Simulation summary

Compound	Symmetry	System	Functional	Remark	Result
rhombohedral Ga₃In₅NAs₇	R3, No. 146	-	r2SCAN meta-GGA	-	volume 22.6 Å³/atom
Y3NiPtAg3	P-62c	-	WC	-	density of states within about 0.4 eV of the Fermi level 0.617 states/eV per atom
cubic USi₃ (uranium trisilicide)	Pm3̄m, No. 221	(311) surface, 12.0 Å thick film	r2SCAN+rVV10	-	surface energy 2.10 J/m2
Ag3PTe4	Pmn21	(100) surface, 17.3 Å film	r2SCAN meta-GGA	-	electron affinity 3.95 eV
trigonal Al₂CuRu₃	P3̄m1, No. 164	(101̄0) surface, 10.9 Å thick film	HSE06 hybrid DFT	-	density of states within about 0.2 eV of the Fermi level 0.539 states/eV per atom
NbVCo2	P4/mmm	-	DFT (PBEsol)	-	volume 12.5 Å³/atom
tetragonal Al₄Cr	I4/m, No. 87	(110) surface, 9.1 Å thick film	r2SCAN meta-GGA	doubtful	work function 4.24 eV
BeO	P42/mnm	Ge substituting for Be, 1 in 16	SOGGA11	-	onset of strong absorption (10 per μm) 3.615 eV; reflectance at 589 nm 9.464 %; refractive index at 589 nm 1.889; extinction coefficient at 589 nm 0.000; refractive index at 193 nm 2.019; extinction coefficient at 193 nm 0.032
SrCaAuN	Cmcm	(001) surface, 9.8 Å film	rMS-RPBEl	doubtful: it includes the strain energy of another functional's geometry	surface energy 0.47 J/m2
triclinic Ga₃In₄PAs₆	P1, No. 1	neutral antisite As on the Ga sublattice (site 2 of 3), pure-element reservoirs, 28-atom supercell	r2SCAN meta-GGA	-	formation energy 2.29 eV
monoclinic Sn₂VO₆	C2/m, No. 12	-	DFT-LDA	doubtful: it includes the strain energy of another functional's geometry	energy of mixing from SnO2 and VO2 in the C2/m structure 64.40 meV/atom
rhombohedral BaBiO3	R-3	Y substituting for Ba, 1 in 6	HSE06 hybrid DFT	-	substitution energy -1.54 eV
tetragonal AgAlSe₂ (silver aluminium selenide)	P4₂/m, No. 84	Cd incorporated on the Al sublattice, on 1 of 8 sublattice sites	r2SCAN meta-GGA	-	substitution energy 2.32 eV
rhombohedral InKSbH	R3m, No. 160	neutral K vacancy, supercell of 52 atoms	r2SCAN meta-GGA	-	computed widest gap near the Fermi level 1.217 eV; computed gap between filled and empty levels 0.000 eV
monoclinic Al₅Mo	C2/c, No. 15	Ag incorporated on the Al sublattice (next to 10 Al and 2 Mo), on 1 of 30 sublattice sites	HSE06 hybrid DFT	doubtful: it includes the strain energy of another functional's geometry	substitution energy 0.34 eV
In5Te2Se2S	R3m	-	SevenNet-l3i5 (machine-learned potential)	-	formation energy -0.37 eV/atom
Hf4NiAl	P4/mcc	-	r2SCAN meta-GGA	-	volume 19.0 Å³/atom
tetragonal MgCa₄	I4/m, No. 87	(110) surface, 20.3 Å thick film	HISS	-	work function 2.94 eV
tetragonal InAg₂Y₃	P4/mmm, No. 123	(101) surface, 13.7 Å thick film	DFT (PBEsol)	-	work function 3.46 eV
Cd4ZnS3Se2	Cm	(010) surface, 8.2 Å film	r2SCAN meta-GGA	-	ionization potential 6.15 eV
monoclinic BiScO₃	P2₁/c, No. 14	-	DFT (PBEsol)	-	formation energy -2.39 eV/atom
rhombohedral Sn₄Ir₃	R3̄m, No. 166	-	DFT (PBEsol)	-	volume 20.1 Å³/atom
Hf2SiGeO8	I-4m2	-	SOGGA	-	formation energy -2.97 eV/atom
monoclinic CrNa₃SiCO₇	P2₁/m, No. 11	-	r2SCAN meta-GGA	-	bulk modulus 83 GPa
tetragonal AgZr₄	I4/mmm, No. 139	(001) surface, 10.6 Å thick film	HISS	-	work function 3.95 eV
tetragonal Pd₃Mo₂	I4/mmm, No. 139	-	PET-OMat-S (machine-learned potential)	-	shear modulus (Hill average) 85.40 GPa; Young's modulus (Hill average) 224.3 GPa; elastic constant C11 361.6 GPa; elastic constant C12 74.03 GPa; elastic constant C13 161.5 GPa; elastic constant C33 286.6 GPa
tetragonal Ga₅AlIrCa	P4mm, No. 99	-	SCAN+rVV10	-	density of states within about 0.4 eV of the Fermi level 0.336 states/eV per atom
tetragonal ordered Mg₀.₅Cd₀.₅GeP₂	I4̄, No. 82	Zn incorporated on the Cd sublattice, on 1 of 5 sublattice sites	r2SCAN meta-GGA	-	lattice constant a 5.721 Å; lattice constant c 10.74 Å; mean distance from the doped site to its 4 nearest neighbours 2.415 Å; change in volume per atom -1.136 %
tetragonal Y₃Ge₂	P4/mbm, No. 127	(100) surface, 11.3 Å thick film	DFT (PBEsol)	-	surface energy 1.41 J/m2
monoclinic CuLaSrSe₃	P2₁/m, No. 11	(010) surface, 10.3 Å thick film	optB88-vdW	-	ionization potential 4.94 eV
orthorhombic Sn₂CaO₄	Imma, No. 74	As incorporated on the Sn sublattice (2-fold site), doped with 8.33% arsenic	DFT-LDA	-	computed gap between filled and empty levels 0.361 eV
OsTlO3	R-3	neutral O vacancy, 40-atom cell, from the pure elements	DFT (PBEsol)	doubtful	formation energy 3.20 eV